According to PET-OMat-S (machine-learned potential), Ti2Ir3Ni2Al3 [P4mm] has a bulk modulus B$_0$ of 195 GPa.
At the r2SCAN level, ordered In$_{0.25}$Ga$_{0.75}$As$_{0.25}$P$_{0.25}$Sb$_{0.5}$ [I2$_1$2$_1$2$_1$, no. 24] shows an a-axis length of 5.959 Å, a unit-cell parameter b of 5.963 Å, a c of 23.84 Å, a density ρ of 5.280 g/cm3 and a mean nearest-neighbour (NN) spacing of 2.532 Å.